First-principles data

1. amorphous InGaZnO4 generated with a cooling rate of 270 K/ps, O atom (bonded to 3 In and 1 Ga; 3.34 Å from the defect) at an O vacancy holding one H (charge +1; as H on metal; the missing O was bonded to 2 In and 1 Ga; nearest metals Ga at 1.9 Å, In at 2.3 Å, In at 2.6 Å, Zn at 2.8 Å and In at 3.1 Å): DFT-r2SCAN (remark: such values missed their lab check; a learned potential made the glass) ¹⁷O quadrupole coupling C_Q (eQV_zz/h) 1.88 MHz, asymmetry ηQ of the quadrupole coupling tensor 0.55